At the HSE06 level, ZrTa₂O₆ [P2₁/c] shows a Young's modulus E from the HSE06 hybrid functional of 267 GPa, a HSE06 shear modulus G of 101 GPa and a bulk modulus (K) of 243 GPa.
At the HSE06 level, HfTa₃WB₅O₂₀ [I4₁md] shows a Young's modulus E from the HSE06 hybrid functional of 426 GPa, a HSE06 shear modulus G of 169 GPa and a bulk modulus (K) of 296 GPa.